Simulation summary

According to SCAN, a neutral H interstitial in La2PtPdP2 (P-6m2) (24-atom cell) has an electronic density of states near the Fermi level (within about 0.4 eV) of 0.263 states/eV per atom.

At the r2SCAN level, a neutral sulfur-on-tellurium antisite (site 1 of 4) in Pb5 S2 Sn1 Te4 (Pm) (24-atom cell, from the pure elements) shows a formation enthalpy of -0.24 eV.